Within PBEsol+DMFT, AgTi$_2$Zr$_3$(1 1 0) (space group P4/mmm) (slab thickness = 8.7 Å) is found to have a largest long-lived d-shell local moment in the paramagnetic state of 0.297 μ_B, a largest instantaneous d-shell moment m$_{inst}$ of 1.694 μ_B and a m*/m$_{band}$ of 1.104.

Within PBEsol+DMFT, a Mn dopant on a Co site in NiCo$_2$Ir (space group P4/mmm) (25% Mn doping) is found to have a largest long-lived d-shell local moment in the paramagnetic state of 3.144 μ_B and a largest instantaneous d-shell moment m$_{inst}$ of 3.408 μ_B.

A S dopant on a Se site in NbSeI$_3$ (space group C2/c) (on 1 of 8 sublattice sites) was studied in PBEsol+DMFT, where its largest long-lived d-shell local moment in the paramagnetic state equals 0.066 μ_B and its largest instantaneous d-shell moment m$_{inst}$ equals 1.643 μ_B.

Within PBEsol+DMFT, a Cr dopant on a Co site in HfCoF$_6$ (space group Fm-3m) (on 1 of 4 sublattice sites) is found to have a largest long-lived d-shell local moment in the paramagnetic state of 3.888 μ_B and a largest instantaneous d-shell moment m$_{inst}$ of 3.922 μ_B.

Within PBEsol+DMFT, a Ti dopant on a Fe site (15-fold site) in eta-Fe$_5$Si$_3$ (on 1 of 20 sublattice sites) (remark: doubtful: the result may owe much to the strain of another method's geometry) is found to have a largest long-lived d-shell local moment in the paramagnetic state of 1.826 μ_B and a largest instantaneous d-shell moment m$_{inst}$ of 2.339 μ_B.

Within PBEsol+DMFT, CrTi$_2$N$_3$ (space group C2/m) is found to have a largest long-lived d-shell local moment in the paramagnetic state of 1.669 μ_B and a largest instantaneous d-shell moment m$_{inst}$ of 2.325 μ_B.

Within PBEsol+DMFT, FePtNi2 (space group P4/mmm) is found to have a largest long-lived d-shell local moment in the paramagnetic state of 2.654 μ_B and a largest instantaneous d-shell moment m$_{inst}$ of 2.848 μ_B.

Within PBEsol+DMFT, an Ag dopant on a Pd site in PdNaKSe$_2$ (space group Cmc2$_1$) (on 1 of 6 sublattice sites) is found to have a largest long-lived d-shell local moment in the paramagnetic state of 0.026 μ_B and a largest instantaneous d-shell moment m$_{inst}$ of 0.772 μ_B.

NiRuMo(0 1 0) (space group P2$_1$/m) (slab thickness = 4.2 Å) was studied in PBEsol+DMFT, where its largest long-lived d-shell local moment in the paramagnetic state equals 0.138 μ_B, its largest instantaneous d-shell moment m$_{inst}$ equals 1.828 μ_B and its m*/m$_{band}$ equals 1.317.

Within PBEsol+DMFT, a neutral native Ga interstitial in GaFeCsF$_6$ (space group P312) (simulation box of 27 atoms) is found to have a largest long-lived d-shell local moment in the paramagnetic state of 3.940 μ_B and a largest instantaneous d-shell moment m$_{inst}$ of 3.950 μ_B.

Ga$_2$CuNiIr$_4$ (space group P4/mmm) was studied in PBEsol+DMFT, where its largest long-lived d-shell local moment in the paramagnetic state equals 0.360 μ_B and its largest instantaneous d-shell moment m$_{inst}$ equals 1.081 μ_B.

CuFe$_4$Ni$_3$ (space group Cmmm) was studied in PBEsol+DMFT, where its largest long-lived d-shell local moment in the paramagnetic state equals 2.095 μ_B and its largest instantaneous d-shell moment m$_{inst}$ equals 2.506 μ_B.

Within PBEsol+DMFT, Nb$_2$FeO$_6$ (space group C2/m) is found to have a largest long-lived d-shell local moment in the paramagnetic state of 3.864 μ_B and a largest instantaneous d-shell moment m$_{inst}$ of 3.885 μ_B.

Within PBEsol+DMFT, Mn4Fe2PbSi (space group P-4m2) is found to have a largest long-lived d-shell local moment in the paramagnetic state of 3.008 μ_B and a largest instantaneous d-shell moment m$_{inst}$ of 3.278 μ_B.

Cu$_3$Au$_2$Ni$_4$ (space group C2/m) was studied in PBEsol+DMFT, where its largest long-lived d-shell local moment in the paramagnetic state equals 0.323 μ_B, its largest instantaneous d-shell moment m$_{inst}$ equals 1.006 μ_B and its m*/m$_{band}$ equals 2.240.

Ni$_2$Pt$_3$Co(1 0 0) (space group C2/m) (slab thickness = 6.5 Å) was studied in PBEsol+DMFT, where its largest long-lived d-shell local moment in the paramagnetic state equals 1.743 μ_B and its largest instantaneous d-shell moment m$_{inst}$ equals 1.996 μ_B.

Within PBEsol+DMFT, NiCaAsN (space group P4/nmm) is found to have a largest long-lived d-shell local moment in the paramagnetic state of 0.033 μ_B and a largest instantaneous d-shell moment m$_{inst}$ of 0.796 μ_B.

ZrNbFeCo3 (space group R3m) was studied in PBEsol+DMFT, where its largest long-lived d-shell local moment in the paramagnetic state equals 0.877 μ_B, its largest instantaneous d-shell moment m$_{inst}$ equals 1.974 μ_B and its m*/m$_{band}$ equals 1.604.

Ti2IrAl3 (space group P63/mmc) was studied in PBEsol+DMFT, where its largest long-lived d-shell local moment in the paramagnetic state equals 0.421 μ_B and its largest instantaneous d-shell moment m$_{inst}$ equals 1.667 μ_B.

Within PBEsol+DMFT, Co$_2$MgCa$_2$ (space group C2/m) is found to have a largest long-lived d-shell local moment in the paramagnetic state of 0.658 μ_B, a largest instantaneous d-shell moment m$_{inst}$ of 1.420 μ_B and a m*/m$_{band}$ of 2.163.

A (001) thin film of CrW (thickness of about 12 Å, with substitution of the outermost W by Ta) was studied in PBEsol+DMFT, where its largest long-lived d-shell local moment in the paramagnetic state equals 0.202 μ_B, its largest instantaneous d-shell moment m$_{inst}$ equals 1.925 μ_B and its m*/m$_{band}$ equals 1.122.

Sn$_2$Ti$_6$O(1 1 1) (space group Fm-3m) (slab thickness = 14.3 Å) was studied in PBEsol+DMFT, where its largest long-lived d-shell local moment in the paramagnetic state equals 0.537 μ_B, its largest instantaneous d-shell moment m$_{inst}$ equals 1.728 μ_B and its m*/m$_{band}$ equals 1.437.

A Ge dopant on a Ga site in GaMnMoC (space group P-3m1) (on 1 of 8 sublattice sites) was studied in PBEsol+DMFT, where its largest long-lived d-shell local moment in the paramagnetic state equals 1.658 μ_B and its largest instantaneous d-shell moment m$_{inst}$ equals 2.433 μ_B.

AgRhCa$_2$N (space group P4/mmm) was studied in PBEsol+DMFT, where its largest long-lived d-shell local moment in the paramagnetic state equals 0.072 μ_B, its largest instantaneous d-shell moment m$_{inst}$ equals 1.153 μ_B and its m*/m$_{band}$ equals 1.049.